## unimolecular gas-phase decomposition of GeH2(OH2) to GeH2 + H2O
CCSD(T)//ωB97X-D3(BJ) results
remark: not checked against measurements
0 K bond dissociation energy: 0.44 eV

## NH(ads) on clean W(110), molecular adsorption, coverage 0.88 nm⁻²
vdW-DF2 results
minimum N-W distance between adsorbate N and surface W: 2.14 Å

## SiClI2 adsorbed on Si/Ti-terminated C54-TiSi2(131) (axes a < b < c)
rev-vdW-DF2 results
remark: this method missed its lab check; some starts fell apart, so it may be short-lived
energy of formation from HCl(g), SiH4(g), HI(g) and H2(g): -4.83 eV

## beta-Si3N4 in P63/m, interstitial Ta, charge +2, spin 3/2, about S6 symmetry
DD-PBE0 on HSE06 geometries results
total spin population on the N atoms: 0.52 electrons
total spin population on the Si atoms: 0.24 electrons
total spin population on the Ta atoms: 2.24 electrons

## Sc-doped wurtzite GaN with Sc on 25% of cation sites, (0001)-oriented film at -3% biaxial strain, single Ga36Sc12N48 special quasirandom structure
DFT (PBEsol) results
remark: not checked against measurements
open-circuit LA velocity along c, vL^D: 7.71 km s⁻¹

## reduced-density amorphous InGaZnO4 (ρ = 5.24 g cm⁻³), O atom (bonded to 2 In and 1 Ga; 3.62 Å from the defect) at interstitial H (charge -1; as a hydroxyl; nearest metals Ga at 2.5 Å, In at 2.6 Å, Zn at 2.8 Å, In at 3.0 Å and In at 3.1 Å)
r2SCAN meta-GGA results
remark: not checked against measurements; a learned potential made the glass; metals trap two of the electrons, and in HSE06 such forms are almost never as stable as charge +1; without the cell's charged background, about 0.2 eV higher per unit of positive charge; with the core hole its sign may differ
initial-state O 1s binding energy relative to the average for oxygen in the defect-free film: -0.39 eV
initial-state ΔBE(O 1s) vs. the same atom without the defect: 0.23 eV

## antipolar orthorhombic (Pbca) HfO2, clamped to the polar phase's (011) plane at +1% biaxial strain, in its own lowest orientation
DFT (PBEsol) results
remark: not checked against measurements
relative energy with respect to the ferroelectric Pca2_1 film: -11.9 meV per formula unit

## Mo_4 cluster adsorbed on Rh(111), unreacted adsorbed state
DFT (PBEsol) results
remark: the same calculation in r2SCAN+rVV10 missed its lab check; rests on an intact structure that is metastable against reacting with the surface
energy of the heaped or upright form less the flat-lying form: 1.58 eV

## non-crystalline In–Ga–Zn oxide with [In]:[Ga]:[Zn] = 2:2:1, O atom (bonded to 1 In, 1 Ga and 2 Zn; 3.76 Å from the defect) at interstitial H (charge +1; as a hydroxyl; nearest metals In at 2.6 Å, In at 2.8 Å, In at 2.9 Å, In at 3.0 Å and Ga at 3.1 Å)
r2SCAN meta-GGA results
remark: such values missed their lab check; a learned potential made the glass
C_Q(¹⁷O): 2.33 MHz
electric-field-gradient (EFG) asymmetry η: 0.83

## added Ru atom in a-GeSe2, in the +1 charge state, mean over the most stable site of each cell
r2SCAN meta-GGA results
remark: a learned potential made the glass; the guest binds to a flaw of the glass in some cells; an electronic state is unsure
QB(Ru): 0.31 e
total magnetic moment: 1 Bohr magnetons

## gas-phase reaction HfF4(SMe2) → HfF4 + Me2S
a collision-limit estimate on r2SCAN-D4//PBE0-D3(BJ) results
remark: not checked against measurements
maximum possible log10 k∞ at 200 °C, k∞ in s⁻¹: 9.2
maximum possible log10 k∞ at 300 °C, k∞ in s⁻¹: 10.6
maximum possible log10 k∞ at 400 °C, k∞ in s⁻¹: 11.6

## isolated neutral Ar–V atom pair, pair energy minus the sum of the isolated-atom energies, lowest state found
scalar-relativistic LDA results
remark: not checked against measurements
interatomic potential energy U(r) at r = 1.8 Å: 2.358 eV
interatomic potential energy U(r) at r = 2 Å: 0.665 eV
interatomic potential energy U(r) at r = 2.2 Å: 0.046 eV
interatomic potential energy U(r) at r = 2.4 Å: -0.131 eV
interatomic potential energy U(r) at r = 2.6 Å: -0.152 eV
interatomic potential energy U(r) at r = 2.8 Å: -0.134 eV

## O vacancy near the interface of HfO2/SiO2 on the Si(110) substrate, 3.5 Å into the amorphous HfO2 from interface 2, the first interface of SiO2 with HfO2, at a site bonded to 3 Hf, Fermi level at the VBM of Si, against O2 molecules
HISS results
remark: one site in one model; the defect moves or rebonds away from this site; a lower structure may be missing; not checked against measurements
E_form(q = +2): 3.06 eV

## hydroxylated β-Ga2O3(010) surface (initially 5.8 terminal OH nm⁻² and 5.8 bridging OH nm⁻²) at an adsorbed HCl coverage of 1.5 nm⁻², surface area of 1.37 nm² per cell
rev-vdW-DF2//r2SCAN+rVV10 results
vacuum level shift relative to the unmodified surface, referenced to the electrostatic potential deep in the slab: 0.12 eV

## non-crystalline In–Ga–Zn oxide with [In]:[Ga]:[Zn] = 4:1:1, O atom (neighbours Ga at 1.94 Å (which has 4 O), Ga at 1.98 Å (3 O), In at 2.23 Å (6 O), In at 2.41 Å (5 O); 1.71 Å from the defect) at an O vacancy (charge 0; the missing O was bonded to 1 In and 2 Ga; nearest metals Ga at 1.4 Å, In at 1.9 Å, Ga at 2.0 Å, In at 3.5 Å and In at 3.6 Å), spectral broadening 1 eV, measured ZnO peak used as the energy calibration standard
r2SCAN with half a core hole results
remark: not checked against measurements; a learned potential made the glass
O K-edge XAS peak cross-section (1st of 2 peaks): 1.20 Mb
O K-edge absorption cross section at the 2nd of 2 peaks: 1.16 Mb

## Si(111) whose top-layer Si atoms each carry one H, etch step (*Si)Ge(OH)3 + H2O(g) → *SiH + Ge(OH)4(g) (H2O breaking the last Ge-Si back bond), surface area of 1.15 nm² per cell
RPBE//r2SCAN+rVV10 results
remark: not checked against measurements
E_ads before reaction (negative = bound): -0.19 eV
reaction energy at infinite separation of both reactants and products: -0.05 eV
final-state energy before desorption, relative to the separated reactants: 0.05 eV
product desorption energy: -0.11 eV